{"compound": "gaseous NbEtF4", "system": "name: ethyltetrafluoroniobium", "method": "ωB97X-D3(BJ)", "largest ∠F–Nb–F [°]": 171}